compound & case & method & remark & (+1/0) charge transition level above the a-InGaZnO4 VBM [eV] \\
\hline
near-interface O vacancy with 2 N substituted for 2 O beside it, for amorphous SiO2 on amorphous InGaZnO4 & 3.3 Å into the amorphous InGaZnO4 from interface 1 & r2SCAN meta-GGA & one site in one model; a metastable level in HSE06; the glass itself may hold the carrier; the same calculation in HSE06 missed its lab check & 0.51 \\